Compound & Symmetry & System & Method & Remark & Result \\
\hline
SiO₂(101) (α-cristobalite, 4.9 single silanols/nm²) & - & band of the Si-O stretch of OH bonded to Si (mixed with the bend of OH bonded to Si; motion of the slab's own bonds; the lower in wavenumber of 2 such; 3 modes per cell) at the reacting site after the step O-MoOCl3* + H → O-MoOCl2* + HCl (earlier: MoOCl4 binds at O-H and loses Cl as HCl), lateral cell size 1.6 nm² & rev-vdW-DF2 & such values missed their lab check in r2SCAN+rVV10; the product may have lower forms & harmonic band position averaged over modes with intensities as weights 873 cm⁻¹ \\
•Si≡Si3 defect near the HfO₂/Si(001) interface & - & 0.7 Å into the Si from interface 2, the lower (001) face of Si against HfO2, total charge 0, reaction: Si• + H2S → Si-SH + H & RPBE & one path at one site in one model; a route with other bond changes is lower; the released atom ends up bonded, not free; not checked against measurements & E_a,rev 1.01 eV \\
amorphous Ga-Zn oxide (Ga:Zn = 1:2) & - & O atom (bonded to 4 Zn at 1.85 to 2.48 Å), defect-free, quenched sample 4 & r2SCAN with semicore states & such values missed their lab check; a learned potential made the glass & ¹⁷O quadrupole coupling C_Q (eQV_zz/h) 3.22 MHz \\
β-Si3N4(0001) with 6.0 NH2 and 6.0 NH per nm² & - & band of the symmetric C-H stretch of CH3 bonded to N (mixed with the C-H stretch of CH3 bonded to N; 2 modes per cell) at the reacting site after the step N-H* + Mo(NtBu)2(NMe2)2 → N-Mo(NtBu)2(NMe2)* + HNMe2, 1.5 nm² cell & r2SCAN+rVV10 & such values missed their lab check in r2SCAN+rVV10; the product may have lower forms & harmonic band position averaged over modes with intensities as weights 2931 cm⁻¹; ν_anh (Morse estimate) 2792 cm⁻¹; harmonic wavenumber after deuteration (H → D) 2109 cm⁻¹ \\
non-crystalline In–Ga–Zn oxide with [In]:[Ga]:[Zn] = 5:1:6 & - & In atom (bonded to 6 O; 3.97 Å from the defect) at an O vacancy holding one H (charge +1; as H on metal; the missing O was bonded to 2 In and 2 Zn; nearest metals In at 1.8 Å, In at 2.1 Å, Zn at 2.4 Å, Zn at 2.7 Å and Zn at 2.9 Å) & HSE06 on r2SCAN geometries & such values missed their lab check, which had only other elements; a learned potential made the glass; includes a lasting rearrangement of the glass & ¹¹⁵In nuclear quadrupole coupling constant (C_Q) -79 MHz \\
h-BN & P63/mmc & C on B's site next to N on B's site, at the measured lattice, charge 0, spin 1/2, about C1 symmetry, nucleus: B with 3 N at 1.45 to 1.47 Å, 2.49 Å from the atom with the most spin & hybrid DFT (HSE06) & - & ¹¹B quadrupolar coupling constant C_Q 3.47 MHz; η_Q 0.09; spin density integrated over the atom's Voronoi cell 0.032 electrons; s-orbital spin population in the atom's PAW sphere 0.003 electrons; PAW-sphere p spin population of the atom 0.016 electrons \\
monoclinic ZrO₂(001) hydroxylated to 7.5 bridged OH groups/nm² & - & C atom (in C9H24N3Zr; bonded to 3 H and C; one of 3 alike) of the adsorbed product of the step O-H* + Zr(NEtMe)4 → O-Zr(NEtMe)3* + HNEtMe, coverage 0.93 × 10¹⁴ cm⁻² & r2SCAN on r2SCAN+rVV10 geometries & the product may have lower forms & Bader charge on C in the ground state -0.02 e; Bader charge on core-ionised C, counting the hole's positive charge -1.14 e; adsorbate's uptake of Bader electrons in response to core ionisation (overstates the charge transfer) 0.14; range of initial-state C 1s core-level shifts among like atoms (max − min) 0.19 eV \\
uncovered (100) face of copper & - & surface Cu atom (bonded to 8 Cu, and to C of the adsorbate; 0.1 Å above the adsorbate-free surface's top heavy atom; one of 3 alike) beside intact adsorbed Ru(EtCp)2, coverage 0.99 × 10¹⁴ cm⁻² & r2SCAN ΔSCF on r2SCAN+rVV10 geometries & its lab check passed, but had no case like this; partly dissociated, with a bond stretched by over 18% & Cu 2p3/2 core-level binding energy (CLBE, Fermi-level reference, aligned to one measured peak) 932.66 eV; Cu 2p3/2 chemical shift referenced to the substrate's own Cu 2p3/2 line -0.14 eV; Cu 2p3/2 CLS in the initial-state approximation, relative to the substrate peak -0.34 eV; ΔBE_final(Cu 2p3/2) vs. substrate peak 0.20 eV \\
a free-standing (001) film of 6 cation layers cut from polar orthorhombic (Pca21) HfO2 & - & polar axis c, 1×2 cell, with 2 × (OH⁻ added on the positive face and H⁺ added on the negative face), doped with 1 Nb for Hf and 1 N for O per 52 Å² cell, dopants in the outermost cation layer at the polarization's negative face & one-shot HSE06 on r2SCAN+rVV10 orbitals and geometries & not checked against measurements & niobium dissolution energy (monoclinic NbON in, monoclinic HfO₂ out) -0.764 eV per Nb \\
AlCl₃ adsorbate on Al-terminated Al₃Ta(110) bearing 5.7 I atoms nm⁻² & - & simulation cell of 1.4 nm² in the surface plane & RPBE//rev-vdW-DF2 & the same calculation in rev-vdW-DF2 missed its lab check on clean surfaces & E_ads (negative if bound) -0.15 eV \\
reaction Ir(CH₂CHCH₂)(CO)₃* + O* → Ir(CH₂CHCH₂)(CO)₂* + CO₂* on the Ir(211) surface & - & - & RPBE//rev-vdW-DF2 & - & activation barrier from reactants adsorbed at infinite separation 1.18 eV \\
the reaction AlF* → Al* + F* on Al-terminated D023-ZrAl3(110) & - & - & RPBE//rev-vdW-DF2 & this method puts whole depositions too far uphill & ΔE of reaction with adsorbates at infinite separation -0.17 eV \\
α-Al₂O₃ & - & Ag in an interstitial position, lowest-energy configuration for each charge state & DFT (r2SCAN) & the same atoms are lower as another defect; not checked against measurements & relaxation volume for q = +3, E_F at the VBM 21.4 Å³; relaxation volume in charge state +3 with the Fermi level at the conduction band minimum 45.2 Å³ \\
monoclinic HfO2 & P21/c & Ti on Hf's site next to a vacancy of O, on the O site with 3 Hf neighbours at a mean 2.08 Å, net spin 2 μB at charge 0 and 1 μB at charge -1, in a metastable form at charge -1 & DD-r2SCAN & the host also self-traps holes; such values missed their lab check & emission FWHM at 0 K for hole capture in charge state -1 0.49 eV \\
4H-SiC & - & Sc replacing Si neighboring a C monovacancy, lowest-energy configuration for each charge state & hybrid DFT (HSE06) & not checked against measurements & ΔE_f (q = +1, E_F = E_VBM) at a hydrostatic volume change ΔV/V_0 = -1.5% 104 meV; ΔE_f (q = +1, E_F = E_VBM) at a hydrostatic volume change ΔV/V_0 = +1.5% -112 meV; formation energy at -2% (001) biaxial strain relative to the unstrained crystal, charge state +1, Fermi level at the valence band maximum 377 meV; formation energy at +2% (001) biaxial strain relative to the unstrained crystal, charge state +1, Fermi level at the valence band maximum -311 meV; strain-induced shift in formation energy for the lowest-energy defect orientation, uniaxial stress along [100], -1% strain, q = +1, E_F = E_VBM 91 meV; strain-induced shift in formation energy for the lowest-energy defect orientation, uniaxial stress along [100], +1% strain, q = +1, E_F = E_VBM -54 meV \\
In_Si in TiSi(210) (Si/Ti-terminated, site depth 5.0 Å) & - & b shortest, a longest axis (b < c < a) & BEEF-vdW on rescaled rev-vdW-DF2 geometries & the same calculation in rev-vdW-DF2 missed its lab check on pure metals & In-on-Si defect formation energy E_f (chemical potentials: gas-phase InH₃ − 3/2 H₂ for In, elemental solid for Si) 0.52 eV \\
Mo(N(CH3)2)4 adsorbed on Mo(321) precovered with 5.4 CH3 per nm² & - & simulation cell of 1.67 nm² in the surface plane & r2SCAN+rVV10//rev-vdW-DF2 & the same calculation in rev-vdW-DF2 missed its lab check on clean surfaces; the layer rearranges into a higher form than its reference, and a lower one may exist; the search may have missed a lower arrangement of the layer & E_ads (negative if bound) -2.56 eV \\
wurtzite GaN & P63mc & As on N's site next to Mn on Ga's site, charge 0, spin 2, about C3v symmetry, nucleus: N with 4 Ga at 1.99 to 2.01 Å, 2.54 Å from the atom with the most spin & PBEsol on HSE06 geometries & - & isotropic ¹⁴N hfcc 1.03 MHz; dipolar hyperfine coupling T of ¹⁴N (A∥ = A_iso + 2T) 0.14 MHz; ¹⁴N quadrupole coupling constant e²qQ/h 0.54 MHz; spin density integrated over the atom's Voronoi cell 0.020 electrons \\
(111)-oriented polar orthorhombic ZrO₂ (space group Pca2_1) between short-circuited (0001)-oriented ruthenium electrodes & - & 6 cation planes thick, hcp Ru strained to fit the film, abrupt single-domain model, polarization counted from cubic fluorite, with 1/2 H added for each outermost cation at its top interface, polarized away from the top interface & r2SCAN+rVV10 & not checked against measurements & electric field across the film thickness (negative when opposing the polarisation) 0.9 MV/cm \\
non-crystalline In–Ga–Zn oxide with [In]:[Ga]:[Zn] = 2:1:1 & - & In atom (bonded to 6 O; 3.97 Å from the defect) at an O vacancy with one H 2.3 Å away (charge -1; as H on metal; the missing O was bonded to 1 In, 1 Ga and 1 Zn; the metals nearest to the vacant site are Ga at 1.6 Å, In at 1.8 Å, Zn at 2.6 Å, Zn at 2.9 Å and Ga at 3.4 Å) & LAK on r2SCAN geometries & such values missed their lab check, which had only other elements; a learned potential made the glass; metals trap two of the electrons, and in HSE06 such forms are almost never as stable as charge +1 & ¹¹⁵In nuclear quadrupole coupling constant (C_Q) 248 MHz \\
GeO₂/Ge(001) & - & O atom (bonded to 2 Ge at 1.74 to 1.76 Å with an angle of 135°; 2.2 Å from the defect's centre; 0.2 Å into the amorphous GeO2 from the interface) at an O vacancy (charge 0; 0.9 Å into the Ge from the interface) in a stack & HSE06 ΔSCF & atoms' shifts narrowly missed their lab check; one small model of the interface & O 1s XPS peak shift toward higher binding energy from the average position inside the amorphous GeO₂ before the defect is introduced -0.74 eV \\
amorphous In-Zn oxide (In:Zn = 5:1) & - & O atom (bonded to 4 In; 3.79 Å from the defect) at an O vacancy (charge 0; the missing O was bonded to 4 In; nearest metals In at 1.9 Å, In at 2.3 Å, In at 2.5 Å, In at 2.7 Å and Zn at 3.1 Å) & DFT (r2SCAN) & not checked against measurements; a learned potential made the glass; it may ionize in a larger cell; with the core hole its sign may differ & O 1s binding energy shift without final-state effects, relative to the O average in the defect-free film -0.07 eV; O 1s binding energy shift in the initial-state approximation, relative to the same atom without the defect -0.04 eV \\
amorphous ternary oxide containing indium and zinc in a mole ratio of 2 to 1 & - & O atom (bonded to 4 In; 2.87 Å from the defect) at an O vacancy holding two H (charge +2; as one H on metal and a hydroxyl; the missing O was bonded to 1 In and 2 Zn; nearest metals Zn at 1.7 Å, In at 2.1 Å, Zn at 2.5 Å, In at 3.4 Å and In at 3.5 Å) & DFT (r2SCAN) & not checked against measurements; a learned potential made the glass; without the cell's charged background, about 0.2 eV higher per unit of positive charge; with the core hole its sign may differ & O 1s binding energy shift without final-state effects, relative to the O average in the defect-free film 0.44 eV; O 1s binding energy shift in the initial-state approximation, relative to the same atom without the defect 0.21 eV \\
gaseous Mg(OH)(hfac) & - & name: (hexafluoroacetylacetonato)(hydroxo)magnesium & G0W0@ωB97X-D3(BJ)//ωB97X-D3(BJ) & - & binding energy of occupied level 1, counted from the highest, with levels of like energy grouped 10.6 eV \\